Simulation summary

4H-silicon carbide, defect pair of C-site O and Si-site Al, 4H polytype, charge 0, spin 1/2, on the hexagonal site of C and the quasi-cubic site of Si, about C1 symmetry, nucleus: C with 4 Si at 1.85 to 1.88 Å, 1.85 Å from the atom with the most spin / DD-PBE0 on HSE06 geometries / ¹³C Fermi contact term a 2.58 MHz / axial component b of the carbon-13 hyperfine tensor (A∥ = a + 2b) 3.67 MHz / net unpaired spin inside the atomic Voronoi polyhedron 0.041 electrons
cubic diamond (carbon), substitutional Ag, charge -2, spin 1/2, about Cs symmetry, nucleus: C with 4 C at 1.52 to 1.55 Å, 5.34 Å from the atom with the most spin, mean of 2 alike / DD-PBE0 on HSE06 geometries / ¹³C Fermi contact term a 20.4 MHz / axial component b of the carbon-13 hyperfine tensor (A∥ = a + 2b) 1.69 MHz / net unpaired spin inside the atomic Voronoi polyhedron 0.014 electrons